First-principles data

formula & symmetry & system & functional & result \\
\hline
Bi$_{2}$Sb$_{4}$Se$_{4}$Te$_{5}$ & P1 & - & r2SCAN+D3(BJ)-ATM & calculated maximum gap around the Fermi energy 0.237 eV; calculated energy gap between occupied and unoccupied states 0.237 eV \\
CaSO & Imm2 & - & hybrid DFT (HSE06) & calculated electronic band gap 2.69 eV \\
CsSrCl3 & P4/mbm & - & MS1 & formation enthalpy -2.46 eV per atom \\
bismuth oxyselenide & I4/mmm & silicon on the oxygen site (Si$_{\mathrm{O}}$), 1 in every 10 substituted & PBEsol+D3 & calculated energy gap between occupied and unoccupied states 0.000 eV \\